First-principles data

crystal  symmetry  method  calculated band gap [eV]
tetragonal InSnBi  No. 107  r2SCAN+SOC  0.00